## As<sub>4</sub>Te<sub>5</sub> (P2<sub>1</sub>/m, monoclinic)
HSE06+D3 results
average distance from the Te site to its 2 nearest neighbors: 2.602 Å

## C4O2Te4 (P21/c)
HSE06+D3 results
average distance from the Te site to its 2 nearest neighbors: 2.116 Å

## CaFeOTe (Cmcm, orthorhombic)
HSE06 hybrid DFT results
average distance from the Te site to its 2 nearest neighbors: 3.079 Å

## TeO<sub>2</sub> (C2, monoclinic)
rev-vdW-DF2 results
average distance from the Te site to its 2 nearest neighbors: 1.937 Å

## YCuTe<sub>2</sub> (C2/m, monoclinic)
HSE06 hybrid DFT results
average distance from the Te site to its 2 nearest neighbors: 2.641 Å

## Sr<sub>2</sub>NiPdTe<sub>4</sub> (C2/m, monoclinic)
r2SCAN meta-GGA results
average distance from the Te site to its 2 nearest neighbors: 2.602 Å

## SiTe<sub>2</sub> (P2<sub>1</sub>/c, monoclinic)
r2SCAN meta-GGA results
average distance from the Te site to its 2 nearest neighbors: 2.535 Å

## C<sub>18</sub>H<sub>14</sub>N<sub>2</sub>O<sub>2</sub>Te<sub>2</sub> (P2<sub>1</sub>/c, monoclinic)
r2SCAN+D3(BJ) results
average distance from the Te site to its 2 nearest neighbors: 2.097 Å